First-principles data

H2 adsorbed on bare Mo(110), coverage 0.89 per nm², intact by vdW-DF2 (remark: at best metastable, as a reacted form is lower in r2SCAN+rVV10) => shortest bond from adsorbate H to surface Mo 2.04 Å